Q: What does transition-state theory on r²SCAN+rVV10 give for the reaction Si-C + H2 → Si-H + H-C of one molecule with one Si-C bond in hydrogenated amorphous SiCN with 39 atomic percent hydrogen (simulated as Si$_{36}$N$_{22}$C$_{28}$H$_{54}$) (Si–C 1.92 Å, one bond taken as typical, target Si linked to 2 N and 2 C, outgoing C linked to 4 Si at 98°/106°/108° to the bond) (remark: not checked against measurements; the glass is a bond-switching model; other bonds change too; no tunnelling or back reaction)?
A: The log10 of the prefactor in s⁻¹ (including the zero-point term, 900 °C) is 9.1.